Calculated properties

Calculations on gaseous CoOBr2 (name: dibromooxocobalt) with G0W0@ωB97X-D3(BJ)//ωB97X-D3(BJ) (remark: not checked against measurements) yield an E_B of occupied level 1 (numbered from the HOMO, degenerate levels grouped) of 10.7 eV, an E_B of occupied level 2 (numbered from the HOMO, degenerate levels grouped) of 10.9 eV, an E_B of occupied level 3 (numbered from the HOMO, degenerate levels grouped) of 11.1 eV, an E_B of occupied level 4 (numbered from the HOMO, degenerate levels grouped) of 11.1 eV, an E_B of occupied level 5 (numbered from the HOMO, degenerate levels grouped) of 11.3 eV and an E_B of occupied level 6 (numbered from the HOMO, degenerate levels grouped) of 11.4 eV. With G0W0@ωB97X-D3(BJ)//ωB97X-D3(BJ), we obtain for gaseous OsMe2 (name: dimethylosmium) (remark: not checked against measurements) an E_B of occupied level 1 (numbered from the HOMO, degenerate levels grouped) of 7.2 eV, an E_B of occupied level 2 (numbered from the HOMO, degenerate levels grouped) of 7.3 eV, an E_B of occupied level 3 (numbered from the HOMO, degenerate levels grouped) of 8.2 eV, an E_B of occupied level 4 (numbered from the HOMO, degenerate levels grouped) of 8.3 eV, an E_B of occupied level 5 (numbered from the HOMO, degenerate levels grouped) of 8.8 eV and an E_B of occupied level 6 (numbered from the HOMO, degenerate levels grouped) of 8.9 eV. With G0W0@ωB97X-D3(BJ)//ωB97X-D3(BJ), we obtain for gaseous InBr3(py) (name: tribromo(pyridine)indium) an E_B of occupied level 1 (numbered from the HOMO, degenerate levels grouped) of 10.1 eV. With G0W0@ωB97X-D3(BJ)//ωB97X-D3(BJ), we obtain for gaseous SiCl2(NiPr2) (name: dichloro(diisopropylamido)silicon) (remark: not checked against measurements) an E_B of occupied level 1 (numbered from the HOMO, degenerate levels grouped) of 7.9 eV, an E_B of occupied level 2 (numbered from the HOMO, degenerate levels grouped) of 9.1 eV, an E_B of occupied level 3 (numbered from the HOMO, degenerate levels grouped) of 9.7 eV, an E_B of occupied level 4 (numbered from the HOMO, degenerate levels grouped) of 11.3 eV, an E_B of occupied level 5 (numbered from the HOMO, degenerate levels grouped) of 11.6 eV and an E_B of occupied level 6 (numbered from the HOMO, degenerate levels grouped) of 11.8 eV. With G0W0@ωB97X-D3(BJ)//ωB97X-D3(BJ), we obtain for gaseous F3NO (name: trifluoramine oxide) an E_B of occupied level 1 (numbered from the HOMO, degenerate levels grouped) of 14.4 eV, an E_B of occupied level 2 (numbered from the HOMO, degenerate levels grouped) of 16.3 eV and an E_B of occupied level 3 (numbered from the HOMO, degenerate levels grouped) of 17.7 eV. With G0W0@ωB97X-D3(BJ)//ωB97X-D3(BJ), we obtain for gaseous HfF3(NH2) (name: amidotrifluorohafnium) (remark: not checked against measurements) an E_B of occupied level 1 (numbered from the HOMO, degenerate levels grouped) of 10.7 eV, an E_B of occupied level 2 (numbered from the HOMO, degenerate levels grouped) of 14.1 eV, an E_B of occupied level 3 (numbered from the HOMO, degenerate levels grouped) of 14.8 eV, an E_B of occupied level 4 (numbered from the HOMO, degenerate levels grouped) of 15.4 eV, an E_B of occupied level 5 (numbered from the HOMO, degenerate levels grouped) of 15.9 eV and an E_B of occupied level 6 (numbered from the HOMO, degenerate levels grouped) of 17.1 eV. Calculations on gaseous InMe(CF3) (name: methyl(trifluoromethyl)indium) with G0W0@ωB97X-D3(BJ)//ωB97X-D3(BJ) (remark: not checked against measurements) yield an E_B of occupied level 1 (numbered from the HOMO, degenerate levels grouped) of 8.0 eV, an E_B of occupied level 2 (numbered from the HOMO, degenerate levels grouped) of 9.7 eV, an E_B of occupied level 3 (numbered from the HOMO, degenerate levels grouped) of 10.4 eV, an E_B of occupied level 4 (numbered from the HOMO, degenerate levels grouped) of 12.6 eV, an E_B of occupied level 5 (numbered from the HOMO, degenerate levels grouped) of 13.3 eV and an E_B of occupied level 6 (numbered from the HOMO, degenerate levels grouped) of 14.4 eV. Calculations on gaseous V(CF3)Cl3 (name: trichloro(trifluoromethyl)vanadium) with G0W0@ωB97X-D3(BJ)//ωB97X-D3(BJ) (remark: not checked against measurements) yield an E_B of occupied level 1 (numbered from the HOMO, degenerate levels grouped) of 10.2 eV, an E_B of occupied level 2 (numbered from the HOMO, degenerate levels grouped) of 11.8 eV, an E_B of occupied level 3 (numbered from the HOMO, degenerate levels grouped) of 12.1 eV, an E_B of occupied level 4 (numbered from the HOMO, degenerate levels grouped) of 12.6 eV, an E_B of occupied level 5 (numbered from the HOMO, degenerate levels grouped) of 12.9 eV and an E_B of occupied level 6 (numbered from the HOMO, degenerate levels grouped) of 13.1 eV. With G0W0@ωB97X-D3(BJ)//ωB97X-D3(BJ), we obtain for gaseous Zr(OH)2 (name: dihydroxozirconium) (remark: not checked against measurements; a ground state's spin is unsure) an E_B of occupied level 1 (numbered from the HOMO, degenerate levels grouped) of 6.4 eV, an E_B of occupied level 2 (numbered from the HOMO, degenerate levels grouped) of 6.6 eV, an E_B of occupied level 3 (numbered from the HOMO, degenerate levels grouped) of 11.5 eV, an E_B of occupied level 4 (numbered from the HOMO, degenerate levels grouped) of 12.0 eV, an E_B of occupied level 5 (numbered from the HOMO, degenerate levels grouped) of 15.6 eV and an E_B of occupied level 6 (numbered from the HOMO, degenerate levels grouped) of 17.1 eV. With G0W0@ωB97X-D3(BJ)//ωB97X-D3(BJ), we obtain for gaseous In(OH)(Me-amd)2 (name: bis(N,N'-dimethylacetamidinato)(hydroxo)indium) an E_B of occupied level 1 (numbered from the HOMO, degenerate levels grouped) of 7.8 eV. Calculations on gaseous SiEtCl3 (name: trichloro(ethyl)silane) with G0W0@ωB97X-D3(BJ)//ωB97X-D3(BJ) yield an E_B of occupied level 1 (numbered from the HOMO, degenerate levels grouped) of 11.4 eV, an E_B of occupied level 2 (numbered from the HOMO, degenerate levels grouped) of 11.8 eV, an E_B of occupied level 3 (numbered from the HOMO, degenerate levels grouped) of 12.1 eV, an E_B of occupied level 4 (numbered from the HOMO, degenerate levels grouped) of 12.8 eV, an E_B of occupied level 5 (numbered from the HOMO, degenerate levels grouped) of 13.3 eV and an E_B of occupied level 6 (numbered from the HOMO, degenerate levels grouped) of 13.4 eV. With G0W0@ωB97X-D3(BJ)//ωB97X-D3(BJ), we obtain for gaseous CH3 (name: methyl radical) (remark: not checked against measurements) an E_B of occupied level 1 (numbered from the HOMO, degenerate levels grouped) of 9.7 eV, an E_B of occupied level 2 (numbered from the HOMO, degenerate levels grouped) of 15.1 eV, an E_B of occupied level 3 (numbered from the HOMO, degenerate levels grouped) of 15.4 eV, an E_B of occupied level 4 (numbered from the HOMO, degenerate levels grouped) of 21.9 eV and an E_B of occupied level 5 (numbered from the HOMO, degenerate levels grouped) of 23.3 eV.